First-principles data

Compound  Case  Method  Remark  Result
monolayer PbGeSSe in the SnS structure (Ge, Se above, Pb, S below)  relaxed from a polar start  DFT (LDA)  not checked against measurements  valence-band maximum (VBM) vs. vacuum above the slab -4.940 eV; conduction band edge with respect to the vacuum level above the slab -3.965 eV
heterobilayer of PtSSe over GaS, AbbA BcA stacked, with the PtSSe layer's Se, Pt and S planes in that order going up  sites lettered from the bottom, anions in capitals, strained to a common lattice  r²SCAN+rVV10  not checked against measurements  vacuum-aligned VBM (upper-side vacuum as zero, at 0.20 of the Γ-to-K path) -6.650 eV; layer-resolved VBM weight (layer 1, numbered bottom to top) 6 %; layer-resolved VBM weight (layer 2, numbered bottom to top) 94 %; conduction-band minimum E_CBM at fractional position 0.46 along Γ→M, with the vacuum level above set to zero -4.860 eV; proportion of the conduction-band-edge state localised in layer 1 from the bottom 3 %; proportion of the conduction-band-edge state localised in layer 2 from the bottom 97 %
bilayer of H-WSeTe (Se-W-Te from the bottom) in AbA BaB stacking  sites lettered from the bottom, anions in capitals  DFT (LDA)  not checked against measurements  valence-band maximum (VBM) vs. vacuum above the slab -4.352 eV; conduction band edge with respect to the vacuum level above the slab -3.458 eV
monolayer H-MoTe2 on a polar monolayer of CuGaP2Se6  √3×√3 on 1×1 cells, rotated by 30°, the polar layer strained to fit, the polar layer's dipole away from H-MoTe2, which lies on its side without the Cu  optB86b-vdW  not checked against measurements; the polarity is only the starting one, as the polar layer doesn't keep both  valence-band maximum (VBM) vs. vacuum above the slab -4.996 eV; conduction band edge with respect to the vacuum level above the slab -4.342 eV
monolayer TaOClI in the NbOI2 structure with alternating Cl and I bridges and metal–metal dimers across the Cl bridges  relaxed from a polar start  PBEsol with spin-orbit coupling  not checked against measurements; it has no polar well  valence band maximum relative to the vacuum above (at 0.08 of the way from X to S) -5.445 eV; E_CBM at Y w.r.t. the vacuum above the top surface -4.661 eV
a bilayer of PtSSe (S-Pt-Se from the bottom) in AbC AcB stacking  sites lettered from the bottom, anions in capitals  HSE06 on r²SCAN+rVV10 geometries  not checked against measurements  vacuum-aligned VBM (upper-side vacuum as zero, at 0.23 of the Γ-to-K path) -5.300 eV; layer-resolved VBM weight (layer 1, numbered bottom to top) 60 %; layer-resolved VBM weight (layer 2, numbered bottom to top) 40 %; conduction-band minimum E_CBM at fractional position 0.50 along Γ→M, with the vacuum level above set to zero -3.906 eV; proportion of the conduction-band-edge state localised in layer 1 from the bottom 16 %; proportion of the conduction-band-edge state localised in layer 2 from the bottom 84 %
bilayer of GaSe-type Ga2SSe (S-Ga-Ga-Se from the bottom) on GaS in AbbA BaaB stacking  sites lettered from the bottom, anions in capitals, strained to a common lattice  r²SCAN+rVV10  not checked against measurements  vacuum-aligned VBM (upper-side vacuum as zero, at 0.14 of the Γ-to-K path) -5.928 eV; layer-resolved VBM weight (layer 1, numbered bottom to top) 52 %; layer-resolved VBM weight (layer 2, numbered bottom to top) 48 %; conduction band minimum at M relative to the top vacuum level -3.620 eV; proportion of the conduction-band-edge state localised in layer 1 from the bottom 57 %; proportion of the conduction-band-edge state localised in layer 2 from the bottom 43 %
SnSSe (Se-Sn-S upward) on ZrSe2, AbC AcB stacked heterobilayer  sites lettered from the bottom, anions in capitals, strained to a common lattice  HSE06 on r²SCAN+rVV10 geometries  not checked against measurements  Γ-point valence band edge referenced to the upper vacuum level -6.394 eV; layer-resolved VBM weight (layer 1, numbered bottom to top) 99 %; layer-resolved VBM weight (layer 2, numbered bottom to top) 1 %; conduction band minimum at M relative to the top vacuum level -5.300 eV; proportion of the conduction-band-edge state localised in layer 1 from the bottom 97 %; proportion of the conduction-band-edge state localised in layer 2 from the bottom 3 %
a CuInP2S6-type monolayer of AgScP2Se6  relaxed from a polar start, dipole pointing up  DFT-r2SCAN  not checked against measurements; it has no polar well  valence-band maximum (VBM) vs. vacuum above the slab -5.957 eV; conduction band edge with respect to the vacuum level above the slab -4.010 eV
AbC AcB structure of the antiparallel (AP) bilayer with CdCl2 above HfSe2  sites lettered from the bottom, anions in capitals, strained to a common lattice  rev-vdW-DF2  not checked against measurements  valence-band maximum (VBM) vs. vacuum above the slab -5.693 eV; conduction band edge with respect to the vacuum level above the slab -5.089 eV
bilayer of GaSe-type Ga2SeTe (Te-Ga-Ga-Se from the bottom) on ZrSe2 in AbC AbbA stacking  sites lettered from the bottom, anions in capitals, strained to a common lattice  rev-vdW-DF2  not checked against measurements; rough, as the gap is nearly or fully closed  valence-band maximum (VBM) vs. vacuum above the slab -5.305 eV; conduction band edge with respect to the vacuum level above the slab -5.305 eV
monolayer ZrSSe on monolayer ZrSe2, Se-Zr-S from the bottom, in AbC AbC stacking  sites lettered from the bottom, anions in capitals, strained to a common lattice  rev-vdW-DF2 with spin-orbit coupling  not checked against measurements; rough, as the gap is nearly or fully closed  Γ-point valence band edge referenced to the upper vacuum level -5.489 eV; layer-resolved VBM weight (layer 1, numbered bottom to top) 98 %; layer-resolved VBM weight (layer 2, numbered bottom to top) 2 %; conduction band minimum at M relative to the top vacuum level -5.357 eV; proportion of the conduction-band-edge state localised in layer 1 from the bottom 55 %; proportion of the conduction-band-edge state localised in layer 2 from the bottom 45 %